First-principles data

[PET-OMat-S+D3(BJ) (machine-learned potential)] WMoS3Te (space group P3m1), S_Te[0], 24-atom supercell, referenced to the pure elements: defect formation energy = -1.53 eV
[revPBE] HfTa2NbC4 (space group Cmmm), V_Hf[0], 32-atom supercell, referenced to the pure elements (remark: doubtful: it includes the strain energy of another functional's geometry): defect formation energy = 5.20 eV
[DFT (PBEsol)] Y3Au3Sb4 (space group I-43d), V_Y[0], 40-atom supercell, referenced to the pure elements: defect formation energy = 4.38 eV
[DFT-LDA] ordered CdSe0.2Te0.8 (space group Cm), Te_i[0], 30-atom supercell, referenced to the pure elements (remark: doubtful: it includes the strain energy of another functional's geometry): defect formation energy = 1.11 eV